formula  symmetry  case  theory  remark  volume [Å³/atom]
Ca2In4S7O  R3m, no. 160  -  PBEsol  -  22.6
TiTa2 intermetallic  I4/mmm, no. 139  -  r²SCAN+SOC  -  17.7
YTa2Ga4 intermetallic  I4/mmm, no. 139  -  PBEsol  -  17.5
Mg2ScCu  F-43m  -  vdW-DF3-opt1  -  18.0
Na2V2Br5Cl  Amm2  -  PET-OMat-S (machine-learned potential)  not the ground state  30.8
Al5PBi2Sb2  Imm2, no. 44  -  PBEsol  -  28.2
MnZnGe  I4/mmm  -  MACE-MPA-0 (machine-learned potential)  -  14.8
lanthanum niobium sulfide (LaNbS4)  I41/a, no. 88  -  r2SCAN  -  25.1
InBNP  P3m1  at 10 GPa  LAK  -  13.4
Zn6S3Se2Te  P-4m2, no. 115  -  PBEsol  -  21.6
AgGa3As2Se2  P-4m2, no. 115  -  PBEsol  -  23.6
Zr4CN  Cmmm, no. 65  (010) in-plane biaxial strain of -2%  HSEsol  -  15.7